DFT (LDA) gives trigonal Cs2MgFeH6 [P-3m1] an enthalpy of formation of -0.42 eV atom⁻¹.

hybrid DFT (HSE06) predicts that orthorhombic Al4CS4 [Cmc21] has an enthalpy of formation of -0.88 eV atom⁻¹.

DFT (r2SCAN) gives orthorhombic CaTiN2 [Pmmn] an enthalpy of formation of -1.65 eV atom⁻¹.

DFT (r2SCAN) gives Sc2InAlN4 [P4/mmm] an enthalpy of formation of -1.31 eV atom⁻¹.